Calculated properties

Zn2Sn2As3N (C2)
functional: DFT-r2SCAN
magnetic moment per atom: 0.00 μB/atom

Cu2Ba2O5 (Pna2_1, no. 33)
functional: r²SCAN+U+rVV10
magnetic moment per atom: 0.00 μB/atom

ZrOTe (P4/nmm, no. 129)
functional: r²SCAN+rVV10
magnetic moment per atom: 0.00 μB/atom

OsYSr2O6 (P2_1/c, no. 14)
functional: DFT-r2SCAN
magnetic moment per atom: 0.00 μB/atom

Al8Mn4Ca (I4/mmm, no. 139)
functional: DFT-PBEsol
magnetic moment per atom: 0.00 μB/atom

Hf3ZrN4 (Pm-3m)
functional: DFT-r2SCAN
magnetic moment per atom: 0.00 μB/atom

Sc3K5F14 (P4/mnc, no. 128)
functional: DFT-r2SCAN
magnetic moment per atom: 0.00 μB/atom

Co3ZnGa2 (P6/mmm)
functional: DFT-r2SCAN
remark: the magnetic order is undecided
magnetic moment per atom: 0.00 μB/atom